Na7Li (Fm-3m) was studied in DFT-r2SCAN, where its computed VBM–CBM gap equals 0.0 eV. Within DFT-r2SCAN, NiFeVO5 (C2/c) is found to have an energy by which FM order is favored over the best competing order of -122 meV per magnetic atom. CdHfO3 (R3c) was studied in DFT-r2SCAN, where its mean atomic volume equals 13 Å3/atom. Within r²SCAN+rVV10, HfK2S3 (Cmc2_1, No. 36) is found to have an energy required to release solid S of 3.02 eV atom⁻¹ and a mass of sulfur liberated in step 1 relative to initial sample mass of 9.1 %. HgTlF3 (R3c, No. 161) was studied in r²SCAN with spin-orbit coupling, where its energy separation between the valence-band maximum and the split-off band in r2SCAN equals 0.137 eV, its r²SCAN spin-splitting energy ΔE at the VBM equals 10 meV, its Rashba parameter at the VBM (r2SCAN) equals 0.17 eV Å, its CBM spin splitting (r2SCAN) equals 0.000 meV and its αR (CBM, r2SCAN) equals 0.01 eV Å. Within DFT-r2SCAN, InTaFe2 (Fm-3m, No. 225) (non-spin-polarized) is found to have an enthalpy of formation of 0.2 eV atom⁻¹. Within DFT-r2SCAN, Re8Cu3Al8 (I4/mmm) (no spin) is found to have a volumetric mass density of 11.55 g cm⁻³, an energy of cohesion of 5.57 eV atom⁻¹ and a D(EF) of 0.37 per eV per atom. rutile ZnF2 was studied in DFT-HSE06, where its computed VBM–CBM gap equals 6.2 eV. Experimentally, it has a band gap of 7.0 eV.